Calculations on Nb6GaGe in Pm-3 with DFT-LDA yield a calculated energy gap of 0.00 eV.
With MACE-MPA-0 (machine-learned potential), we obtain for BaSrBi3Sb3 in P-4m2 (remark: doubtful: the cell and its end members may not have kept one structure) an alloy formation enthalpy from the P4/mmm parent compounds BaSrBi6 and BaSrSb6 of 2.457 meV per atom.
With HSE06@PBE, we obtain for a neutral Se vacancy in wurtzite CdSe in P63mc (36-atom cell) a calculated largest energy gap near the Fermi level of 2.036 eV and a calculated electronic gap between occupied and empty levels of 2.036 eV. As measured, undoped CdSe (P63mc) has a band gap of 1.74 eV (300 K).
With DFT (PBEsol), we obtain for the (100) facet of CsRbO2 in Imm2 (d_slab = 8.4 Å) an EA of 0.93 eV.